DFT-r2SCAN run on Ti2FeCo2Sb3 (Cm) finished: enthalpy of formation = -0.34 eV atom⁻¹